{"formula": "clean W(110) vs. amorphous SiO2 with 4.1 OH/nm²", "case": "initial uptake of dicarbonyl(cyclopentadienyl)(ethyl)ruthenium with no inhibitor, at 10 Pa precursor", "xc": "transition-state theory on optB88-vdW//r²SCAN+rVV10 (no better than guessing on published processes)", "remark": "r2SCAN+rVV10 missed its lab check on sticking probabilities; first steps on ideal surfaces, not a film's selectivity; one patch of a glass that a learned potential made; the slab has a lower form; this approach missed its lab check on selectivity; uptake on SiO2 is rough; uptake on W(110) may be too high", "log10 of the uptake rate ratio of W(110) to SiO2 at 150 °C": 3.1, "log10 of the uptake rate ratio of W(110) to SiO2 at 250 °C": 3.5, "log10 of the uptake rate ratio of W(110) to SiO2 at 350 °C": 3.8}